Calculated properties

* aqueous Ge(GeH3)3–H + H2O reaction (Ge–H cleavage, germanium cluster model), 3 further explicit waters, in pure water, direct path with no adduct: PBE0-D3(BJ)/SMD//B3LYP-D4 (remark: this method missed its lab check; the change with temperature is unreliable; ωB97M-V's barriers for Ge and SiGe are far above those from measured etch rates) log10 of the pseudo-first-order Eyring rate constant per bond in s⁻¹ at 80 °C in pure water -16.4, log10 of the pseudo-first-order Eyring rate constant per bond in s⁻¹ at 160 °C in pure water -12.6
* the aqueous cleavage of the Si-N bond of Si(OH)3-NH2 (a cluster model of silicon nitride) by HCl, 3 further explicit waters, etchant at 1 mol/L, its parts already together, associative path: LC-ωPBE-D3(BJ)/SMD//B3LYP-D4 (remark: this method missed its lab check; the change with temperature is unreliable; ωB97M-V's Si-N barriers are far below those from measured etch rates) log10 of the reaction rate per bond in 1/s from the Eyring equation at 80 °C with the preassociated etchant complex at 1 M 6.1
* the aqueous cleavage of the Ge-Si bond of Ge(OH)2F-SiH3 (a cluster model of SiGe) by HF2⁻, 3 further explicit waters, etchant at 1 mol/L, associative path: LC-ωPBE-D3(BJ)/SMD//B3LYP-D4 (remark: this method missed its lab check; the change with temperature is unreliable; B3LYP-D4 and ωB97M-V disagree, so the saddle may be misplaced; ωB97M-V's barriers for Ge and SiGe are far above those from measured etch rates) decadic logarithm of the Eyring–Polanyi rate per bond in s⁻¹ at 80 °C with etchant at 1 mol dm⁻³ -14.4
* Ge–Si bond-breaking reaction in the etching of SiGe by aqueous OH⁻ with N(CH3)4⁺, modeled by the Ge(SiH3)(OH)2-SiH3 cluster, 3 further explicit waters, etchant at 1 mol/L, its parts already together, associative path: ωB97M-V/C-PCM//B3LYP-D4 (remark: this method missed its lab check; the change with temperature is unreliable; ωB97M-V's barriers for Ge and SiGe are far above those from measured etch rates) log10 of the reaction rate per bond in 1/s from the Eyring equation at 80 °C with the preassociated etchant complex at 1 M 2.7